Simulation summary

At the PBEsol level, grain-boundary P in fcc Cu (Σ9 asymmetric tilt, planes (111)/(-1-15), axis [1-10]) (one solute per 1.00 nm² of boundary area) (remark: only its sign in r2SCAN was checked against measurements) shows a change in Griffith work of interfacial separation per solute atom (Rice-Wang, negative if embrittling), solute at the energetically preferred site on either fracture surface of -0.66 eV.